DFT results

4H-SiC(0001), with one OH on each top Si atom, Ti atom (in C6H18N3Ti; bonded to 3 N, and to O of the surface) of the adsorbed product of the step O-H* + Ti(NMe2)4 → O-Ti(NMe2)3* + HNMe2, coverage 1.02 per nm² / r2SCAN ΔSCF on r2SCAN+rVV10 geometries (remark: its lab check passed, but had no case like this; an idealized termination; its calibration, in a metal, may not carry over; the product may have lower forms; less sure for a transition metal in a compound) / binding energy E<sub>b</sub> of the titanium 2p3/2 level with respect to the vacuum level of the surface without adsorbates (calibrated to one measured line): 461.25 eV
bare anatase TiO2(101), surface Ti atom (bonded to 3 O, and to N of the adsorbate; 0.9 Å above the adsorbate-free surface's top heavy atom) beside the adsorbed product of the step Hf(NMe2)3* → Hf(NMe2)2* + NMe2* (earlier: Hf(NMe2)4 dissociates at its bond to NMe2), coverage 0.86 per nm² / r2SCAN ΔSCF on r2SCAN+rVV10 geometries (remark: its lab check passed, but had no case like this; its calibration, in a metal, may not carry over; the product may have lower forms; less sure, as electrons probably drifted into a level that the hole pulls down; less sure for a transition metal in a compound) / binding energy E<sub>b</sub> of the titanium 2p3/2 level with respect to the vacuum level of the surface without adsorbates (calibrated to one measured line): 462.24 eV
bare TiN(100), surface Ti atom (bonded to 5 N, and to O of the adsorbate; 0.1 Å below the adsorbate-free surface's top heavy atom; one of 4 alike) beside the adsorbed product of the step W(CO)6 → W(CO)5* + CO*, coverage 0.86 per nm² / r2SCAN ΔSCF on r2SCAN+rVV10 geometries (remark: its lab check passed, but had no case like this; the program warned about the relaxation's electronic state; its calibration, in a metal, may not carry over; the product may have lower forms) / Ti 2p3/2 core-level binding energy relative to E<sub>F</sub> (calibrated against one experimental peak): 454.97 eV
silicon (100) surface (2×1) whose dimers each carry one hydrogen atom and one OH group, with all the groups on the same side of the row, Ti atom (bonded to 4 I, and to O of the surface) of intact adsorbed TiI4, θ = 0.85 nm⁻² / HSE06 ΔSCF on r2SCAN+rVV10 geometries (remark: its lab check passed, but had no case like this; the surface is metastable, as it has a lower form; its calibration, in a metal, may not carry over; less sure, as electrons probably drifted into a level that the hole pulls down; less sure for a transition metal in a compound) / binding energy E<sub>b</sub> of the titanium 2p3/2 level with respect to the vacuum level of the surface without adsorbates (calibrated to one measured line): 461.06 eV
clean C54-TiSi<sub>2</sub>(001), surface Ti atom (bonded to 8 Si, and to F of the adsorbate; 0.2 Å above the adsorbate-free surface's top heavy atom) beside reacted CF (split into C (on Si and Ti) and F (on Ti)), θ = 0.64 nm⁻² / PBEsol ΔSCF on r2SCAN+rVV10 geometries (remark: its lab check passed, but had no case like this; the thin slab distorts; the surface is metastable, as it has a lower form; its calibration, in a metal, may not carry over; other products may be lower) / Ti 2p3/2 core-level binding energy relative to E<sub>F</sub> (calibrated against one experimental peak): 454.42 eV
(010)-oriented monoclinic HfO<sub>2</sub> between two (001)-oriented TiN electrodes with O added at an areal density of 7.5 nm⁻², Ti atom (bonded to 4 N at 1.93 to 2.19 Å and 1 C at 2.08 Å; bonded to the added C; 0.3 Å into the electrode from the electrode's outer plane) at C on O's site (1.0 Å outside the electrode's outer plane) in a stack / PBEsol ΔSCF on r2SCAN geometries (remark: atoms' shifts narrowly missed their lab check; one small model of the interface; includes a wider rearrangement of the stack; atoms move off their sites) / Fermi-level-referenced Ti 2p3/2 binding energy (calibrated with one measured line): 455.70 eV / Ti 2p binding energy shift with respect to the average peak position within the electrode without the defect: 0.12 eV / ΔE<sub>init</sub>(Ti 2p) relative to the mean binding energy inside the electrode of the defect-free cell: -0.15 eV / Ti 2p final-state shift vs. the mean peak position in the electrode interior in the absence of the defect: 0.27 eV
bare Ti(0001) slab, surface Ti atom (bonded to H and 9 Ti, and to N of the adsorbate; 0.1 Å above the adsorbate-free surface's top heavy atom) beside the adsorbed product of the step NH3 → NH2* + H* (NH3 dissociates at a bond to H), θ = 0.84 nm⁻² / PBEsol ΔSCF on r2SCAN+rVV10 geometries (remark: its lab check passed, but had no case like this; the product may have lower forms) / Ti 2p3/2 core-level binding energy relative to E<sub>F</sub> (calibrated against one experimental peak): 453.85 eV / ΔE<sub>B</sub>(Ti 2p3/2) relative to the substrate line: 0.11 eV
(010)-oriented β-Ga<sub>2</sub>O<sub>3</sub> with a hydroxylated surface (terminal OH: 5.8 × 10¹⁴ cm⁻², bridging OH: 5.8 × 10¹⁴ cm⁻²), Ti atom (in C9H21O3Ti; bonded to 3 O, and to 3 O of the surface) of the adsorbed product of the step O-H* + Ti(OiPr)4 → O-Ti(OiPr)3* + iPrOH, θ = 0.73 nm⁻² / HSE06 ΔSCF on r2SCAN+rVV10 geometries (remark: its lab check passed, but had no case like this; its calibration, in a metal, may not carry over; the product may have lower forms; less sure for a transition metal in a compound) / binding energy E<sub>b</sub> of the titanium 2p3/2 level with respect to the vacuum level of the surface without adsorbates (calibrated to one measured line): 463.25 eV